We ran r²SCAN with spin–orbit coupling on p-type transport in Cu3VTe2Se2 (Cmm2) (remark: The undoped crystal's own electrons and holes change the coefficient by 10 μV/K or more up to 10¹⁸ per cm³ at 600 K and up to 10¹⁹ at 900 K, and the second set's often at heavier doping and lower temperature too. Those values hang on the gap, and on giving electrons and holes the same relaxation time. r2SCAN usually makes a gap too narrow) and found that its (S²σ/τ)_max at T = 300 K subject to abs(S) ≥ 100 μV/K is 2.7 ×10¹⁰ W/(m K² s) and its (S²σ/τ)_max at T = 600 K subject to abs(S) ≥ 100 μV/K is 24 ×10¹⁰ W/(m K² s).

When conduction-band electrons in SbTeSe (C2/m) is calculated with HSE06 with spin–orbit coupling, the (S²σ/τ)_max at T = 300 K subject to abs(S) ≥ 100 μV/K is 4.1 ×10¹⁰ W/(m K² s) and the (S²σ/τ)_max at T = 600 K subject to abs(S) ≥ 100 μV/K is 35 ×10¹⁰ W/(m K² s).

We ran HSE06 with spin–orbit coupling on holes in IrSbP (P21/c) and found that its (S²σ/τ)_max at T = 300 K subject to abs(S) ≥ 100 μV/K is 16 ×10¹⁰ W/(m K² s).

We ran r²SCAN with spin–orbit coupling on conduction-band electrons in trigonal K1.5Na0.5SeO4 and found that its largest ratio of power factor to scattering time at 300 K is 3.1 ×10¹⁰ W/(m K² s), its largest ratio of power factor to scattering time at 600 K is 8.4 ×10¹⁰ W/(m K² s) and its largest ratio of power factor to scattering time at 900 K is 15 ×10¹⁰ W/(m K² s).